Calculated properties

At the r²SCAN level, a (10-10) slab of Ga$_3$IrMg$_3$Ge$_2$ (space group No. 189) (17.7 Å film) shows a work function of 3.98 eV. At the r²SCAN level, a (001) slab of Au$_8$Rh (space group No. 139) (6.1 Å film) shows a work function of 5.29 eV. At the BEEF-vdW level, the point defect Fe$_{Pd}$ in PdTa$_2$S$_6$ (space group No. 12) (1 in 5) shows a N(E) within ~0.4 eV of E$_F$ of 0.171 states/eV per atom, a spin polarization around the Fermi energy of -30.25 %, a total magnetic moment per cell of 2.082 μB and a maximum spin magnetic moment on a single atom of 2.115 μB. At the PBEsol level, the point defect Cd$_{Ga}$ (next to 6 Ga and 6 Ti) in Ga$_2$TaTi$_3$N$_2$ (space group No. 156) (1 in 8) shows a ΔE$_{sub}$ of 1.05 eV. According to HSE06, a (001) film of Rh$_2$B (about 8 Å thick) has a theoretical band gap of 0.00 eV. According to HSE06, a (001) slab of RaPo (space group No. 225) (14.6 Å film) has a theoretical band gap of 2.26 eV. At the r²SCAN level, the point defect Zn$_{Ga}$ (site 2 of 2) in Ga$_3$Sc$_9$O$_2$ (space group No. 164) (1 in 6) shows a N(E) within ~0.4 eV of E$_F$ of 0.821 states/eV per atom. At the r²SCAN level, the point defect W$_{In}$ in 3R-InCuO$_2$ (1 in 7) shows a total magnetic moment per cell of 2.927 μB and a maximum spin magnetic moment on a single atom of 2.121 μB. At the MACE-MPA-0+D3(BJ) (machine-learned potential) level, ZrTeS$_4$ (space group No. 10) shows an arithmetic mean of the Voigt and Reuss shear moduli of 16.10 GPa, an isotropic Young's modulus in the Voigt–Reuss–Hill (VRH) scheme of 41.48 GPa and a polycrystalline Poisson's ratio ν (Hill average) of 0.288. According to r²SCAN, the neutral point defect Ni$_{Co}$ (next to 8 Co, 1 Fe and 3 Ni) in Ni$_3$Co$_8$Fe (space group No. 162) (36-atom cell, from the pure elements) has an energy of formation of 0.07 eV. At the HSE06 level, B2 MoW shows a N(E) within ~0.4 eV of E$_F$ of 0.403 states/eV per atom. According to HSE06+D3, SnSe5 (space group C2/m) has a cell volume per atom of 25.4 Å3/atom. According to HSE06, the (100) surface of LaRhGe (space group I41md) (8.7 Å film) has a N(E) within ~0.2 eV of E$_F$ of 0.518 states/eV per atom. According to PBEsol, GaPtSi (space group No. 129) (remark: without LO-TO splitting) has a highest-frequency Γ mode without LO–TO splitting of 317 cm-1. According to r²SCAN, BeCu3Se2Te2 (space group C2) has a reflectance at 589 nm of 61.40 %, a refractive index at 589 nm of 0.437, an absorption index k at 589 nm of 1.570, a refractive index at 193 nm of 1.840 and an absorption index k at 193 nm of 1.744. At the HSE06 level, CoB2O4 (space group C2/c) (remark: not the ground state) shows a theoretical widest band gap in the vicinity of the Fermi level of 3.959 eV, a theoretical highest occupied to lowest unoccupied eigenvalue gap of 3.959 eV and a maximum spin magnetic moment on a single atom of 2.710 μB.